DFT results

When monoclinic V₂IrInO₈ (space group No. 12) is calculated with r2SCAN, the enthalpy of formation is -2.03 eV/atom.